First-principles data

a-SiO2 slab with 4.1 surface OH per nm², reaction O-H* + Ru(tmm)(CO)3 → O-Ru(CO)3(tmm·H)* (Ru(tmm)(CO)3 = tricarbonyl(trimethylenemethane)ruthenium) at a full inhibitor layer of pivalic acid (bound by tBuCOOH + OH* → C5H9O2* + H2O; 2.8 per nm²), 1.45 nm² cell / ωB97M-V//r2SCAN+rVV10 (remark: not checked against measurements; one patch of a glass that a learned potential made; the slab has a lower form) / E_TS relative to the separated reactants 1.68 eV / energy barrier with respect to the adsorbed state 2.41 eV / change in transition-state energy due to the inhibitor (inhibited − uninhibited, most favorable site on each) 1.55 eV / reaction energy from the separated reactants to the adsorbed products 0.20 eV
amorphous Si2N2O, reaction Si-O + NH3 → Si-NH2 + H-O of one molecule with one Si-O bond, at one 1.64 Å bond picked as typical, with the attacked Si bonded to 1 O and 3 N, and the leaving O to 2 Si at an angle of 114° to the bond / PBE0-D3(BJ) on r2SCAN+rVV10 geometries (remark: barely checked against measurements; a learned potential made the glass; probably about 0.2 eV too low, to judge by coupled cluster on molecules; the attacked bond doesn't fully break) / reaction barrier measured from the free molecule and the empty glass 2.74 eV